Computed values

optB88-vdW//rev-vdW-DF2 gives the surface reaction MoI4_ad → MoI3_ad + I_ad on Si-terminated MoSi2(112) (tetragonal phase) in the presence of 19.4 coadsorbed Mo per nm² (surface cell area 1.24 nm²) (remark: the same calculation in rev-vdW-DF2 missed its lab check on clean surfaces' barriers; the surface itself rearranges; the layer rearranges into a lower form than its reference; an adsorbed state may be short-lived; it may split as it lands; the barrier may be too high, as the path starts above the reactants' lowest state; only an estimate, as no saddle converged; further bonds break past the saddle) an activation energy from the adsorbed reactant of 0.55 eV.
r²SCAN+rVV10 gives CH4/a-Ta2O5 with 4.7 surface OH groups per nm² (molecular adsorbate, areal density 0.79 nm⁻²) (remark: one small patch, and a learned potential made the glass; the surface is metastable, as it has a lower form) a Q_Bader(adsorbate), net of 0.00 e and a VL shift upon adsorption of -0.01 eV.
LAK on r²SCAN geometries predicts that an O atom (bonded to 3 In; 2.85 Å from the defect) at an O vacancy (charge 0; the missing O was bonded to 2 In and 1 Ga; nearest metals Ga at 1.5 Å, In at 1.9 Å, In at 2.4 Å, In at 3.2 Å and Ga at 3.3 Å) in amorphous In-Ga oxide (In:Ga = 2:1) (remark: such values missed their lab check; a learned potential made the glass) has an electric quadrupole coupling constant C_Q of the O-17 nucleus of 4.50 MHz.
rev-vdW-DF2 predicts that Ru(CO)5 adsorbed on Ru(0001) precovered with 7.5 H per nm² (1.59 nm² cell) (remark: this method missed its lab check on clean surfaces; a ligand is bound by another atom than usual; it may split as it lands) has an E_ad (negative = bound) of -4.34 eV.
HSE predicts that an iridium atom occupying a gallium lattice site in β-gallia (6-coordinate Ga site, mean Ga–O bond length 2.00 Å, spin-only moments 2 μB (charge +2) and 1 μB (charge +1)) (remark: such values missed their lab check) has a Franck–Condon energy E_FC in final charge state +2, from the ground-state geometry of initial charge state +1 of 0.75 eV, a Huang–Rhys factor in charge state +2, starting from the geometry of charge state +1 of 14, an effective phonon energy at charge +2, +2/+1 configuration coordinate of 45 meV, a Franck–Condon energy E_FC in final charge state +1, from the ground-state geometry of initial charge state +2 of 0.78 eV, a Huang–Rhys factor in charge state +1, starting from the geometry of charge state +2 of 14 and an effective phonon energy at charge +1, +2/+1 configuration coordinate of 46 meV.
r²SCAN-D4/SMD//B3LYP-D4 gives the aqueous oxidation of the Si-Ge bond of Si(OH)-Ge at a corner of a ten-atom cage cut from silicon and capped with H, as on a (111) face, with Si elsewhere (a cluster model of SiGe) by peracetic acid (with 3 extra water molecules treated explicitly, 1 mol L⁻¹ etchant, oxidation via a multistep mechanism) (remark: this method missed its lab check) a Gibbs free energy of the reactant complex relative to the separated reactants at 25 °C of 15.3 kJ mol⁻¹, a ΔG at 25 °C from the separated reactants to the first transition state (Si–O bond formation with hydrogen transfer) of 64.1 kJ mol⁻¹, a ΔG(separated reactants → intermediate adduct) at 25 °C of 58.4 kJ mol⁻¹, a relative free energy ΔG of transition state 2 (Ge–O formation with rupture of Si–Ge and O–O) at 25 °C with the separated reactants taken as zero of 51.5 kJ mol⁻¹ and a Gibbs free energy of the product complex relative to the separated reactants at 25 °C of -406.7 kJ mol⁻¹.
r²SCAN gives an In atom (neighbours O at 2.04, 2.06, 2.08 and 2.08 Å; nearest metal Zn at 3.10 Å; 4.53 Å from the defect) at an O vacancy holding one H (charge 0; as H on metal; the missing O was bonded to 1 Ga and 2 Zn; nearest metals Ga at 1.9 Å, Zn at 2.0 Å, Zn at 2.3 Å, In at 2.8 Å and Zn at 3.5 Å) in amorphous multicomponent oxide with In, Ga and Zn cations in a mole ratio of 1:1:4 (remark: not checked against measurements; a learned potential made the glass; it may ionize in a larger cell; this method's Ga and In couplings were 30 to 70% too small in two measured radicals; the isotropic part lacks core polarization; this form is never the stable one in HSE06) a Fermi contact term for ¹¹⁵In of 60.7 MHz, a ¹¹⁵In hyperfine interaction along the principal axis of weakest coupling of 58.9 MHz, a ¹¹⁵In A-tensor principal value (middle by absolute value) of 61.4 MHz and an A_max(¹¹⁵In) (hyperfine principal value of largest magnitude) of 61.8 MHz.
HSE06 ΔSCF on r²SCAN geometries predicts that an O atom (neighbours Ga at 1.94 Å (which has 5 O), In at 2.20 Å (6 O), In at 2.22 Å (5 O), In at 2.46 Å (5 O); 1.55 Å from the defect) at an O vacancy (charge 0; the missing O was bonded to 2 In and 1 Ga; nearest metals Ga at 1.6 Å, In at 1.7 Å, In at 2.7 Å, In at 2.9 Å and Ga at 3.4 Å) in In-Ga-O in the amorphous phase (In:Ga at. ratio 1:2) (remark: not checked against measurements; a learned potential made the glass) has a ΔBE(O 1s) relative to the O mean in the defect-free film of -0.49 eV.
DD-PBE0 on HSE06 geometries gives a complex of a scandium atom occupying a zirconium lattice site and a nitrogen atom occupying an oxygen lattice site in m-zirconium oxide (charge -1, spin 1/2, on the O site with 4 Zr at a mean 2.21 Å, about C1 symmetry, nucleus: O with 4 Zr at 2.14 to 2.32 Å, 2.63 Å from the atom with the most spin) (remark: this charge is never the stable one) an isotropic ¹⁷O HFCC of -10.0 MHz, a ¹⁷O dipolar hyperfine coupling T (A∥ = a_iso + 2T) of -4.38 MHz, a ¹⁷O C_Q of -0.71 MHz and a Voronoi atomic spin population ρ of 0.025 electrons.
r²SCAN gives diffusion of the pair of substitutional Mn and a vacancy on Al sites along the Σ3 (112)[1-10] symmetric tilt grain boundary in L12 Al3Sc (remark: not checked against measurements) an E_seg relative to the same defect in bulk Al3Sc (negative = bound) of -0.57 eV.
TASK gives In_Al point defect close to the interface of amorphous Al2O3 on amorphous InGa3Zn2O8 (5-coordinated site (all O) in amorphous Al2O3, 4.8 Å away from interface 2) (remark: one site in one model; shallow levels aren't counted) a lowest-formation-energy charge state across the whole amorphous InGa3Zn2O8 band gap of 0.00 e.
HSE gives a complex of a hafnium atom occupying an aluminum lattice site and a gallium atom occupying an aluminum lattice site in α-aluminium oxide (R-3c) (charge 0, spin 1/2, about C3 symmetry, nucleus: O with 3 Al at 1.85 to 2.00 Å and 1 Ga at 1.87 Å, 1.87 Å from the atom with the most spin, mean of 3 alike) (remark: this charge is never the stable one) a p contribution to the site's PAW-sphere spin magnetisation of 0.020 electrons.
r²SCAN-D4/SMD//B3LYP-D4 predicts that the aqueous-phase scission of the Si-O linkage by H3PO4 with H3O⁺ in the Si(CH3)2(OH)-OSiH3 cluster representing a low-κ organosilicate dielectric (microsolvated by 3 additional H2O, c(preassociated etchant) = 1 mol/L, direct path without an adduct) (remark: this method missed its lab check; the change with temperature is unreliable) has a lg(k/s⁻¹) per bond from Eyring theory at 80 °C and c(preassociated etchant) = 1 mol/L of -1.5 and a lg(k/s⁻¹) per bond from Eyring theory at 160 °C and c(preassociated etchant) = 1 mol/L of -0.9.
RPBE on r²SCAN geometries gives a molybdenum atom occupying an iridium lattice site in tetragonal IrO2 (iridium dioxide) (P42/mnm) (remark: not checked against measurements) a heat of solution of molybdenum (references: bulk Mo and bulk Ir) of -3.17 eV.
r²SCAN ΔSCF on r²SCAN+rVV10 geometries predicts that a Cl atom (in Cl5Si2; bonded to Si; one of 4 alike) of reacted Si2Cl6 (split into Cl5FSi2 (with F from the slab, on Hf) and Cl (on Hf)) on a-HfO2 (6.7 F/nm²) (adsorbed at an areal density of 0.84/nm²) (remark: not checked against measurements; one small patch, and a learned potential made the glass; the surface is metastable, as it has a lower form; other products may be lower) has a Cl 2p3/2 binding energy shift relative to Cl bonded to Si in gas-phase Si2Cl6 of -0.29 eV, an initial-state component of the Cl 2p3/2 binding energy shift with respect to Cl bound to Si in gaseous Si2Cl6 of 0.61 eV and a Cl 2p3/2 core-level shift minus its initial-state part, relative to Cl bonded to Si in gas-phase Si2Cl6 of -0.90 eV.
DFT-LDA predicts that WSSe bilayer sliding from AbA BcB to AbA CaC stacking, lower layer S-W-Se and upper layer Se-W-S from the bottom (biaxial strain ε = -2%, site order: bottom to top, uppercase = anion) (remark: not checked against measurements; the LDA lacks long-range dispersion) has a binding energy between the layers of 11.81 meV Å⁻².
DD-PBE0 on HSE06 geometries gives a complex of a sulfur atom occupying a carbon lattice site and antisite carbon on the silicon sublattice in 4H-silicon carbide (P63mc) (4H polytype, charge +1, spin 1/2, on the hexagonal site of C and the quasi-cubic site of Si, about Cs symmetry, nucleus: S with 3 Si at 2.13 to 2.15 Å, part of the defect, 2.45 Å from the atom with the most spin) an e²Qq/h of ³³S of 14.9 MHz and a Voronoi atomic spin population ρ of 0.042 electrons.
r²SCAN predicts that (Mg, W)-codoped w-AlN with Mg on 12.5% and W on 4.17% of cation sites (zero stress, single Al40Mg6W2N48 SQS, lowest-energy unconstrained switching path found, 48 f.u. reversed) (remark: not checked against measurements) has an energy barrier for polarization reversal of 70.1 meV per formula unit.
GGA-PBEsol gives a 5-atom Mn nanocluster on the clean (10-10) face of wurtzite-type ZnO (lowest-lying isomer found, unreacted with the support) (remark: the same calculation in r2SCAN+rVV10 missed its lab check; the flat form isn't level) a mean adsorption energy per atom relative to free atoms (positive = exothermic) of 2.88 eV.
HSE06-D3(BJ)//r²SCAN+rVV10 predicts that the reaction Cu(NH3)2* + Cl* → Cu vacancy + CuCl(NH3)2(g) at a top Cu atom (originally bonded to 3 Cl) on (110) CuCl surface (1.60 nm² surface cell) (remark: not checked against measurements; a state is an ion pair, not a neutral adsorbed molecule; the whole slab distorted, so it may not be the real surface) has a desorption energy of the volatile etch product of 2.62 eV.
r²SCAN+rVV10 gives an interstitial ruthenium atom in CdTe (cadmium telluride) a Q_Bader(Ru), q = +1 of 0.17 e and a Q_Bader(Ru), q = 0 of -0.07 e.
HSE gives a complex of a zirconium vacancy and an oxygen vacancy in HfZrO4 (HZO) (Pc) (2Hf+2Zr-coordinated O site (mean 2.19 Å), net spin polarization 0 μB in the +2 charge state and 1 μB in the +1 charge state, +1 state taken in its metastable configuration) (remark: a lower electronic state was found; such values missed their lab check) a Franck–Condon energy E_FC in final charge state +2, from the ground-state geometry of initial charge state +1 of 2.53 eV.
TASK gives the In_Si substitutional defect near the amorphous SiO2–amorphous InGaZnO4 interface, model 2 (4-coordinated site (all O) in amorphous SiO2, 0.3 Å away from interface 1) (remark: one site in one model; shallow levels aren't counted) a lowest-formation-energy charge state across the whole amorphous InGaZnO4 band gap of -1 e.
r²SCAN predicts that an O atom (bonded to 2 In, 1 Ga and 1 Zn; 2.62 Å from the defect) at an O vacancy (charge 0; the missing O was bonded to 1 In, 1 Ga and 1 Zn; nearest metals Zn at 1.5 Å, Ga at 1.7 Å, In at 2.5 Å, In at 3.1 Å and Ga at 3.4 Å) in amorphous multicomponent oxide with In, Ga and Zn cations in a mole ratio of 3:2:1 (remark: such values missed their lab check; a learned potential made the glass) has an electric quadrupole coupling constant C_Q of the O-17 nucleus of -2.40 MHz and an EFG asymmetry parameter η of 0.78.
RPBE//rev-vdW-DF2 gives CH4 adsorbed on Si-terminated IrSi(011) (axes b < a < c) precovered with 8.9 CH3 per nm² (surface cell area 1.57 nm²) (remark: the same calculation in rev-vdW-DF2 missed its lab check on clean surfaces; the layer rearranges into a lower form than its reference) an E_ad (negative = bound) of 0.06 eV and an adsorption energy difference from the bare surface (positive if weaker) of -0.03 eV.
r²SCAN gives a periodically ordered alloy containing 1 P_As per 8 As lattice sites in GaAs (gallium(III) arsenide) (F-43m) (Ga8As7P (F-43m), uncharged cell, pure shear stress on (111) along [11-2], other stresses zero) an energy increase ΔE relative to the unsheared crystal at 21% shear strain of 98.9 meV/atom, an energy increase ΔE relative to the unsheared crystal at 24.5% shear strain of 128.7 meV/atom, an energy increase ΔE relative to the unsheared crystal at 28% shear strain of 160.4 meV/atom, an energy increase ΔE relative to the unsheared crystal at 31.5% shear strain of 193.1 meV/atom, an energy increase ΔE relative to the unsheared crystal at 35% shear strain of 226.5 meV/atom and an energy increase ΔE relative to the unsheared crystal at 38.5% shear strain of 259.8 meV/atom.
rev-vdW-DF2 gives the band of the umbrella of CH3 bonded to O (one mode per cell) at the reacting site after the step O-H* + Hf(MeCp)2Me(OMe) → O-Hf(MeCp)Me(OMe)* + MeCpH on hydroxylated α-cristobalite SiO2(101) (single silanols, 4.9 OH/nm²) (cell area 1.6 nm²) (remark: such values missed their lab check in r2SCAN+rVV10; the product may have lower forms) a vibrational frequency in the harmonic approximation of 1423 1/cm.
G₀W₀@r²SCAN + r²SCAN+rVV10 relaxation energies gives interstitial P in h-BN (P63/mmc) (remark: a lower state may be missing; an unsure finite-size correction; the host's gap may be too narrow; not converged with the cell's size; not checked against measurements) a (-/3-) level relative to the valence band maximum of 5.00 eV.
DD-PBE0 on HSE06 geometries predicts that a complex of the nitrogen self-interstitial and a germanium atom occupying a gallium lattice site in GaN (gallium(III) nitride) (charge +1, spin 1/2, about C1 symmetry, nucleus: N with 1 N at 1.33 Å and 2 Ga at 1.89 to 1.90 Å, part of the defect and with the most spin) has an isotropic ¹⁴N hfcc of 18.0 MHz, a ¹⁴N anisotropic hyperfine constant b (A∥ = a + 2b) of 27.0 MHz, a quadrupolar coupling constant C_Q for nitrogen-14 of -4.05 MHz and a Voronoi atomic spin population ρ of 0.500 electrons.
r²SCAN gives a neutral rhodium vacancy in cubic RhAl (rhodium aluminide) (Pm-3m) (chemical-potential range limited by precipitation of the pure elements or by vacancies forming spontaneously, without other compounds as competing phases) (remark: not checked against measurements) a formation energy under Rh-rich conditions of 1.78 eV and a formation energy under Al-rich conditions of 0.00 eV.
RPBE ΔSCF on r²SCAN+rVV10 geometries predicts that an N atom (bonded to 3 H, and to W of the surface) of intact adsorbed NH3 on clean (110) surface of tungsten (adsorbed at an areal density of 0.88/nm²) (remark: not checked against measurements) has a N 1s BE shift from N with 3 bonded H neighbors in NH3 vapor (WF of the adsorbate-free surface added) of -0.66 eV.
optB88-vdW on rev-vdW-DF2 geometries predicts that an ordered monolayer of the phosphonic acid C6H6F9O3P (R-PO(OH)2 → RPO3H* + ½ H2, R = 1H,1H,2H,2H-perfluorohexyl) on (111) face of bare rhodium (remark: this kind of calculation missed its lab check) has a coverage Γ of lowest E per molecule (tested at 2.3, 2.68 and 3.22) of 3.22 molecules/nm².